First-principles data

Bis(ethylcyclopentadienyl)ruthenium adsorbed on a full inhibitor layer of octylphosphonic acid (bound by OctPO3H2 → PC8H18O3* + ½ H2; 5.7 per nm²) on pristine Ru(0001) (1.57 nm² supercell) was studied in transition-state theory on optB88-vdW//r2SCAN+rVV10 (remark: not checked against measurements; with estimated vibrations), where its lg(k_des/s⁻¹), molecular desorption, T = 150 °C equals 11.8 and its lg(k_des/s⁻¹), molecular desorption, T = 250 °C equals 13.0.
Within transition-state theory on optB88-vdW//r2SCAN+rVV10, HfCl4 adsorbed on a full inhibitor layer of butyl(dimethylamino)dimethylsilane (bound by SiMe2(nBu)(NMe2) + H* → SiC6H15* + C2H7N; 2.5 per nm²) on amorphous HfO2 with 6.7 OH per nm² (1.19 nm² cell, gas at 10 Pa) (remark: not checked against measurements; one patch of a glass that a learned potential made; with estimated vibrations) is found to have a log10 of the equilibrium fractional coverage by the intact molecule at 250 °C, ignoring reactions of -6.7.
Hydridodimethylaluminium adsorbed on a full inhibitor layer of aniline (bound by aniline → C6H6N* + ½ H2; 5.4 per nm²), less one molecule per cell, on pristine Cu(111) (1.48 nm² surface unit cell, gas-phase pressure of 10 Pa) was studied in transition-state theory on rev-vdW-DF2//r2SCAN+rVV10 (remark: not checked against measurements; with estimated vibrations), where its log10 of the equilibrium fractional coverage by the intact molecule at 250 °C, ignoring reactions equals -7.6.
The reaction C3H9Si* + H2 → C3H10Si + H* at a full inhibitor layer of (diethylamino)trimethylsilane (bound by SiMe3(NEt2) → C4H10N* + SiC3H9*; 1.3 per nm²) on pristine Mo(110) (1.54 nm² supercell) was studied in RPBE//r2SCAN+rVV10 (remark: r2SCAN+rVV10 missed its lab check on layers' densities and losses; a barrierless path may exist; a lower path may exist; the saddle may be that of another motion), where its activation energy Ea referenced to the adsorbed state equals 0.72 eV and its saddle-point energy relative to the isolated reactants equals 0.90 eV.
TiBr4 adsorbed on a full inhibitor layer of (dimethylamino)trimethylsilane (bound by SiMe3(NMe2) + H* → SiC3H9* + C2H7N; 2.8 per nm²) on a-SiO2 (4.1 OH/nm²) (1.45 nm² surface unit cell, gas-phase pressure of 10 Pa) was studied in transition-state theory on ωB97M-V//r2SCAN+rVV10 (remark: not checked against measurements; one patch of a glass that a learned potential made; the slab has a lower form; with estimated vibrations), where its log10 of the equilibrium fractional coverage by the intact molecule at 400 °C, ignoring reactions equals -9.6.
Within transition-state theory on rev-vdW-DF2//r2SCAN+rVV10, the reaction [C6H5N]H* + LaCp3 → [C6H5N]La(C5H5)2* + CpH (LaCp3 = tris(cyclopentadienyl)lanthanum) at a full inhibitor layer of aniline (bound by aniline → C6H6N* + ½ H2; 2.7 per nm²) on pristine W(110) (1.48 nm² surface unit cell, gas-phase pressure of 10 Pa) (remark: not checked against measurements; with estimated vibrations) is found to have a log10 of the first-order rate constant for reaction of the adsorbed species, in s⁻¹, at 250 °C of -1.7.
The reaction [C5H4N]* + Hf(NMe2)4 → NMe2* + [C5H4N]Hf(NMe2)3* (Hf(NMe2)4 = tetrakis(dimethylamido)hafnium) at a full inhibitor layer of pyridine (bound by pyridine → C5H4N* + ½ H2; 4.2 per nm²) on pristine Pt(111) (1.67 nm² surface unit cell, gas-phase pressure of 10 Pa) was studied in transition-state theory on r2SCAN+rVV10 (remark: not checked against measurements; from a constrained structure, not a true saddle; with estimated vibrations), where its log10 of the prefactor of the reaction from the adsorbed state in s⁻¹ at 250 °C equals 7.9 and its log10 of the first-order rate constant for reaction of the adsorbed species, in s⁻¹, at 250 °C equals -22.1.
Within transition-state theory on r2SCAN+rVV10, the reaction [C4H9S]* + HfCl4 → Cl* + [C4H9S]HfCl3 at a full inhibitor layer of butanethiol (bound by BuSH → C4H9S* + ½ H2; 5.7 per nm²), less one molecule per cell, on pristine Ir(111) (1.59 nm² surface unit cell, gas-phase pressure of 10 Pa) (remark: not checked against measurements; from a constrained structure, not a true saddle; the top may be a constrained point on the way into the layer; with estimated vibrations) is found to have an Arrhenius activation energy of the reaction from the adsorbed state at 250 °C of 1.60 eV, a log10 of the prefactor of the reaction from the adsorbed state in s⁻¹ at 250 °C of 13.5, a log10 of the first-order rate constant for reaction of the adsorbed species, in s⁻¹, at 250 °C of -1.9 and a log10 of the reactive sticking coefficient at 250 °C of -9.6.